Calculated properties

compound  case  theory  remark  result
amorphous InGaZnO4 with 6.9 OH per nm²  Zn atom (in HOZn; bonded to O, and to 3 O of the surface) of the adsorbed product of the step O-ZnEt* + H2O → O-Zn(OH)* + C2H6 (earlier: ZnEt2 binds at O-H and loses Et as C2H6), coverage 0.86 per nm²  r2SCAN ΔSCF on r2SCAN+rVV10 geometries  not checked against measurements; one small patch, and a learned potential made the glass; the surface is metastable, as it has a lower form; the product may have lower forms  core-level Zn 2p3/2 binding-energy shift (relative to Zn bonded to 2 C in gaseous ZnEt2) -1.59 eV; initial-state part of the Zn 2p3/2 shift (relative to Zn bonded to 2 C in gaseous ZnEt2) -1.00 eV; final-state (screening) part of the Zn 2p3/2 shift (relative to Zn bonded to 2 C in gaseous ZnEt2) -0.59 eV
hydroxylated wurtzite ZnO(0001), with 5.6 bridging OH per nm²  surface Zn atom (bonded to 3 O, and to O of the adsorbate; 1.4 Å below the adsorbate-free surface's top heavy atom; one of 3 alike) beside the adsorbed product of the step OH* + MeSO3H → O3SMe* + H2O, coverage 0.92 per nm²  r2SCAN ΔSCF on r2SCAN+rVV10 geometries  its lab check passed, but had no case like this; the slab has an unscreened polarization field; the slab's own field lowers the top's lines by roughly 0.2 eV against the substrate's; the product may have lower forms  ΔEB(Zn 2p3/2) relative to the substrate line 0.67 eV; initial-state term of ΔEB(Zn 2p3/2) relative to the substrate line 0.48 eV